First-principles data

| Formula | Case | Method | Remark | Result |
|---|---|---|---|---|
| Nb-substituted 2H-MoS2 (P63/mmc, 3.12% of Mo replaced, N_Nb = 5.8×10²⁰ cm⁻³) | layered bulk, periodic dopants (q = 0), undoped r2SCAN+rVV10 cell, w/o SOC | r²SCAN on r²SCAN+rVV10 geometries | the same calculation in HSE06 missed its lab check | optical effective mass along c of the undoped host in the rigid-band approximation at the same hole concentration 1.10 m_0; m*_opt ⊥ c (rigid-band model of the undoped host at the same hole density) 0.759 m_0 |
| R3m InGaZnO4 with 11.1% of the In atoms replaced by Te (1.4×10²¹ cm⁻³) | Ga and Zn on separate crystal planes, periodically arranged neutral dopants, cell fixed to the undoped r2SCAN one, site point group m, spin-orbit interaction omitted | TASK on r²SCAN geometries | the same calculation in HSE06 missed its lab check; another form is close in energy, and other methods may prefer it | electron optical mass parallel to c for the rigid-band host at equal carrier concentration 0.557 m_0; conductivity effective mass perpendicular to c (pristine host, rigid-band model, same electron density) 0.444 m_0 |
| GaAlAs2 (P-4m2) with S on 3.12% of the As sites (6.8×10²⁰ cm⁻³) | ordered alloy, periodic array of neutral dopants, at the undoped r2SCAN lattice, no spin-orbit coupling | TASK on r²SCAN geometries | the same calculation in HSE06 missed its lab check | electron optical mass parallel to c for the rigid-band host at equal carrier concentration 0.379 m_0; conductivity effective mass perpendicular to c (pristine host, rigid-band model, same electron density) 0.320 m_0 |
| 2H-MoTe2 (P63/mmc) with Br on 1.56% of the Te sites (4.1×10²⁰ cm⁻³) | bulk layered crystal, periodic array of neutral dopants, at the undoped r2SCAN+rVV10 lattice, site symmetry 3m, no spin-orbit coupling | TASK on r²SCAN+rVV10 geometries | the same calculation in HSE06 missed its lab check; another form is close in energy, and other methods may prefer it | electron optical mass parallel to c for the rigid-band host at equal carrier concentration 1.20 m_0; conductivity effective mass perpendicular to c (pristine host, rigid-band model, same electron density) 0.593 m_0 |